| Formula | Space group | Case | Functional | Remark | Result |
|---|---|---|---|---|---|
| t-ZrO2 | - | Ni interstitial defect | r²SCAN with HSE06 band edges | a further charge may be stable; a lower state may be missing | maximum stable charge state 4 e; lowest stable charge state 0.00 e |
| Ta3N5 | Cmcm | Br atom occupying a N lattice site, on the 8f site with 3 Ta neighbours at a mean 2.01 Å | DD-RSH-CAM | a further charge may be stable | maximum stable charge state 2 e; lowest stable charge state 0.00 e |
| C | Fd-3m | Be on C's site | hybrid DFT (HSE06) | - | maximum stable charge state 1 e; lowest stable charge state -2 e |
| AlSb | F-43m | Ti on Al's site | r²SCAN+rVV10 with HSE06 band edges | this method missed its lab check | maximum stable charge state 1 e; lowest stable charge state -1 e |
| wurtzite AlN | - | Ti interstitial defect | DD-RSH-CAM | a lower state may be missing; this method missed its lab check | maximum stable charge state 4 e; lowest stable charge state 0.00 e |
| 3C-SiC | F-43m | F interstitial defect | r²SCAN with HSE06 band edges | a lower state may be missing; a charge may not be stable; a further charge may be stable | maximum stable charge state 1 e; lowest stable charge state -1 e |
| zinc blende BP | F-43m | Co interstitial defect | DD-RSH-CAM | a lower state may be missing; a further charge may be stable; this method missed its lab check | maximum stable charge state 1 e; lowest stable charge state 0.00 e |
| ordered Ga0.125Al0.875N | Cm | Cr atom occupying a Ga lattice site, an ordered alloy | r²SCAN with HSE06 band edges | a charge may not be stable; this method missed its lab check | maximum stable charge state 3 e; lowest stable charge state -2 e |
| zinc-blende CdS | F-43m | Fe on Cd's site | r²SCAN with HSE06 band edges | this method missed its lab check | maximum stable charge state 1 e; lowest stable charge state 0.00 e |
| monoclinic HfO2 | - | Cd atom occupying a Hf lattice site | DD-RSH-CAM | a further charge may be stable | maximum stable charge state 2 e; lowest stable charge state -2 e |
| ZnInGaO4 | R3m | Sn on Ga's site | r²SCAN with HSE06 band edges | a further charge may be stable; this method missed its lab check | maximum stable charge state 1 e; lowest stable charge state 0.00 e |
| rhombohedral Sb2Te3 | R-3m | Sn atom occupying a Te lattice site, on the 6c site with 3 Sb neighbours at a mean 3.00 Å | hybrid DFT (HSE06) | a lower state may be missing; a further charge may be stable; this method missed its lab check | maximum stable charge state 0.00 e; lowest stable charge state -2 e |
| ferroelectric LiTaO3 | R3c | Ga on Li's site | DD-RSH-CAM | a further charge may be stable | maximum stable charge state 2 e; lowest stable charge state 0.00 e |
| 2H-WS2 | - | Ti interstitial defect | hybrid DFT (HSE06) | a lower state may be missing; a further charge may be stable; this method missed its lab check | maximum stable charge state 2 e; lowest stable charge state 0.00 e |
| 2H-MoTe2 | - | Y atom occupying a Mo lattice site | hybrid DFT (HSE06) | not checked against measurements | maximum stable charge state 0.00 e |
| 2H-MoS2 | P63/mmc | vanadium (V, which isn't a vacancy) on Mo's site | DD-RSH-CAM | this method missed its lab check | maximum stable charge state 0.00 e; lowest stable charge state -1 e |
| ordered In0.125Al0.875N | Cm | Mg interstitial defect, an ordered alloy | r²SCAN with HSE06 band edges | a lower state may be missing; a further charge may be stable | maximum stable charge state 2 e; lowest stable charge state 1 e |
| CuAu-ordered Ga0.5Al0.5As | - | W interstitial defect, an ordered alloy | r²SCAN with HSE06 band edges | a lower state may be missing; a charge may not be stable | maximum stable charge state 3 e |
| MgO | Fm-3m | S on O's site | DD-RSH-CAM | a further charge may be stable | maximum stable charge state 4 e; lowest stable charge state 0.00 e |
| HfSiO4 | I41/amd | interstitial P | r²SCAN with HSE06 band edges | a lower state may be missing; a further charge may be stable | maximum stable charge state 5 e |
| anatase TiO2 | I41/amd | Cr on Ti's site | r²SCAN with HSE06 band edges | a further charge may be stable; this method missed its lab check | maximum stable charge state 2 e; lowest stable charge state -1 e |
| β-Si3N4 | - | Pd interstitial defect | DD-RSH-CAM | a lower state may be missing; a further charge may be stable; this method missed its lab check | maximum stable charge state 2 e; lowest stable charge state -2 e |
| ferroelectric LiNbO3 | R3c | Zn on Li's site | hybrid DFT (HSE06) | a further charge may be stable; this method missed its lab check | maximum stable charge state 1 e; lowest stable charge state 0.00 e |
| diamond-cubic Ge | Fd-3m | interstitial F | r²SCAN with HSE06 band edges | a charge may not be stable; a lower state may be missing; a further charge may be stable; this method missed its lab check | maximum stable charge state 1 e; lowest stable charge state -1 e |